Crystal  Space group  Case  Theory  Remark  Result
Al₃Fe₄Ge  P4/mmm  gallium-on-aluminum substitution (GaAl) (site 2 of 2), 1 in 12  HSE06  doubtful: the cell isn't fully relaxed  D(E) averaged from about 0.4 eV below to about 0.4 eV above EF 0.236 states/eV per atom; spin polarization around the Fermi energy -12.66 %; total magnetization of the cell 16.83 μB; largest single-site spin moment (m_max) 2.571 μB
Y₂Ge  P31m  arsenic-on-germanium substitution (AsGe) (site 2 of 2), 1 in 9  r²SCAN+SOC  -  D(E) averaged from about 0.4 eV below to about 0.4 eV above EF 1.091 states/eV per atom
Bi₄SnSc₅  I4/m  silver-on-bismuth substitution (AgBi), 1 in 12  HISS  -  D(E) averaged from about 0.4 eV below to about 0.4 eV above EF 0.196 states/eV per atom
Al₂CuO₄  Fd3̄m  scandium-on-copper substitution (ScCu), 1 in 4  PBEsol  -  D(E) averaged from about 0.4 eV below to about 0.4 eV above EF 0.382 states/eV per atom; spin polarization around the Fermi energy -69.23 %; total magnetization of the cell 2 μB; largest single-site spin moment (m_max) 0.499 μB
RuSe2  C2/m  -  SG4  -  D(E) averaged from about 0.4 eV below to about 0.4 eV above EF 0.413 states/eV per atom
orthorhombic TiLaO₃  Pnma  -  PBEsol  -  D(E) averaged from about 0.4 eV below to about 0.4 eV above EF 0.464 states/eV per atom
Ru₂NbZr  Fm3̄m  neutral zirconium vacancy (VZr), 32-atom cell  PBEsol  -  D(E) averaged from about 0.4 eV below to about 0.4 eV above EF 0.712 states/eV per atom
CaYO4  Cm  -  AM05  -  D(E) averaged from about 0.4 eV below to about 0.4 eV above EF 0.845 states/eV per atom
tetragonal AlPt₃  P4/mbm  yttrium-on-platinum substitution (YPt) (site 2 of 3), 1 in 24  r²SCAN+D3(BJ)  -  D(E) averaged from about 0.4 eV below to about 0.4 eV above EF 0.416 states/eV per atom
SrCu2O3  Cmmm  Sb substituting for Cu, 1 in 12  optPBE-vdW  -  D(E) averaged from about 0.4 eV below to about 0.4 eV above EF 0.296 states/eV per atom
Al₆Sr₅  P6̄m2  barium-on-strontium substitution (BaSr) (14-fold site), 1 in 20  PBEsol  -  D(E) averaged from about 0.4 eV below to about 0.4 eV above EF 0.605 states/eV per atom
D022 Al₃V  I4/mmm  cadmium-on-vanadium substitution (Cd_{V}), 1 in 9  r2SCAN  -  D(E) averaged from about 0.4 eV below to about 0.4 eV above EF 0.294 states/eV per atom
In₂NiTe₄  I4̄  neutral indium vacancy (VIn) (site 2 of 2), 35-atom cell  PBEsol  -  D(E) averaged from about 0.4 eV below to about 0.4 eV above EF 0.673 states/eV per atom
GaPt₃O₈  R3̄m  germanium-on-gallium substitution (GeGa), 1 in 4  rVV10  -  D(E) averaged from about 0.4 eV below to about 0.4 eV above EF 0.603 states/eV per atom
Ga₃Mn₂  P4/m  -  LDA  -  D(E) averaged from about 0.4 eV below to about 0.4 eV above EF 0.627 states/eV per atom; spin polarization around the Fermi energy -16.23 %; largest single-site spin moment (m_max) 2.474 μB
Sc₂GeSe  R3̄m  neutral germanium vacancy (VGe), 28-atom cell  LDA  -  D(E) averaged from about 0.4 eV below to about 0.4 eV above EF 0.336 states/eV per atom